[the study of adsorption in HSE06+D4 (starting from r2SCAN+rVV10's structures)] K₅PS (space group P6₃/mmc), (101̄0) facet (remark: at this coverage): E_ads(H) from HSE06+D4 = -0.34 eV
[the study of adsorption in HSE06+D4 (starting from r2SCAN's structures)] Cs₃InO₃ (space group P1̄), (101̄) facet (remark: at this coverage): E_ads(H) from HSE06+D4 = -0.09 eV
[the study of adsorption in HSE06+D4 (starting from r2SCAN's structures)] RuSb₃Zr₅ (space group P6₃/mcm), (101̄0) facet: E_ads(H) from HSE06+D4 = -1.09 eV
[the study of adsorption in HSE06+D4 (starting from r2SCAN's structures)] Ba₃S₅Ti (space group I4/mcm), (101) facet, slab: large: E_ads(H) from HSE06+D4 = -0.10 eV